{"compound": "CoPt₅", "space_group": "P4/mmm, tetragonal", "method": "hybrid DFT (HSE06)", "calculated band gap [eV]": 0.00}
{"compound": "PdAgS₄", "space_group": "P2/c, monoclinic", "system": "(010) face, 11.6 Å thick", "method": "hybrid DFT (HSE06)", "calculated band gap [eV]": 0.00}
{"compound": "AgCu₃", "space_group": "Imma, orthorhombic", "system": "(001) face, 14.7 Å thick", "method": "mBEEF", "calculated band gap [eV]": 0.00}
{"compound": "CuAgGa₂Se₄", "space_group": "I4̄, tetragonal", "method": "PBE0", "calculated band gap [eV]": 1.97}
{"compound": "Au6Cu3Ga2", "space_group": "P-1", "system": "(100) surface, 13.7 Å film", "method": "DFT-PBEsol", "calculated band gap [eV]": 0.00}
{"compound": "HgZn₂S₃", "space_group": "R3m, rhombohedral", "method": "mBEEF", "calculated band gap [eV]": 1.33}
{"compound": "Pt₂Cu₃Al₂", "space_group": "R3m, rhombohedral", "system": "(112̄0) face, 5.5 Å thick", "method": "hybrid DFT (HSE06)", "calculated band gap [eV]": 0.00}
{"compound": "Zr₂AuAg", "space_group": "I4/mmm, tetragonal", "system": "(100) face, 6.3 Å thick", "method": "HISS", "calculated band gap [eV]": 0.00}